Calculated properties

- double perovskite Sr2YIrO6 [P2_1/c]: r2SCAN meta-GGA total magnetic moment per atom 0.20 μB/atom
- delafossite silver ferrite [R-3m]: r2SCAN+U E_form -1.17 eV atom⁻¹